Calculated properties

Cd3Se2Te in Immm, #71 by WC => E_f -0.43 eV/atom
gallium bismuth aluminum oxide (GaBiAl2O6) in Pm, #6 by DFT-LDA (remark: doubtful: it includes the strain energy of another functional's geometry) => E_f -2.47 eV/atom
SnPbSeTe in R3m, #160 by PW91 (remark: doubtful: it includes the strain energy of another functional's geometry) => E_f -0.42 eV/atom
ordered Hf0.5Ti0.5Si in Cmmm, #65 by DFT-LDA (remark: doubtful: it includes the strain energy of another functional's geometry) => E_f -0.53 eV/atom
Mn5SbO8 in R-3m, #166 by PBE+U => E_f -2.02 eV/atom
palladium platinum nickel germanide (Pd3Pt2NiGe3) in Pm, #6 by DFT (PBEsol) => E_f -0.49 eV/atom
palladium platinum telluride (PdPtTe2) in P-3m1, #164 by DFT (PBEsol) => E_f -0.31 eV/atom
Sb2S2Te in I4_1md, #109 by DFT (PBE) (remark: doubtful: it relaxed to a cell whose proportions differ from the given one's by over 8%) => E_f -0.07 eV/atom